DFT results

compound  space group  case  theory  cell parameter a [Å]  b [Å]  unit-cell parameter c [Å]  mean dopant-site bond length (CN = 5) [Å]  lattice volume change on a per-atom basis [%]
C3Ti3V  No. 63  substitutional Ta on the Ti site (Ta(Ti)) (site 2 of 2), substituted fraction x = 1/12  r2SCAN  8.275  8.669  4.373  2.183  0.590